SCAN gives Zr3Sr4O10 (I4/mmm, no. 139) (remark: doubtful: it includes the strain energy of another functional's geometry) a formation energy of -3.6 eV per atom.

HISS gives Ir2FeCr (Pmmm, no. 47) ((001) in-plane biaxial strain of +3%) (remark: doubtful: the run may have ended in a false, metastable or unconverged electronic or spin state) a highest spin moment of any atom of 3.606 μ_B.

In the lab, unstrained HgS (hexagonal, P3121) shows a band gap of 2.0 eV (300 K). r2SCANh gives cinnabar (HgS) (P3221) (+0.75% biaxial strain in the (11-20) plane) a theoretical smallest direct gap of 2.600 eV.

PET-OMat-S (machine-learned potential) gives InSc3N2 (P63/mmc, no. 194) a V/N of 15 Å³/atom.

PBEsol gives Mn3Hf5 (P4/mmm, no. 123) an electronic DOS in a window of about ±0.2 eV centered on the Fermi energy of 1.295 states/eV per atom.

SevenNet-l3i5 (machine-learned potential) predicts that NbCoGe (Pnma) has a V/N of 14 Å³/atom.

PET-OMat-S (machine-learned potential) gives Cd7SSe5Te (R3m) a formation energy of -0.4 eV per atom.

PBEsol predicts that AgNiPt4 (P4/mmm, no. 123) (FM state) has a magnetic moment per atom of 0.2 μ_B/atom.